First-principles data

* vacant As site near the boundary between Al2O3 and In0.5Ga0.5As(110), In0.5Ga0.5As side of interface 1 (upper (110) face, against Al2O3), 7.1 Å deep, coordinated by 2 Ga + 2 In: TASK (remark: one site in one model; a metastable level in HSE06; the same calculation in HSE06 missed its lab check) defect transition level (+1/0) above E_V of In0.5Ga0.5As 0.58 eV, defect transition level (0/-1) above E_V of In0.5Ga0.5As 0.27 eV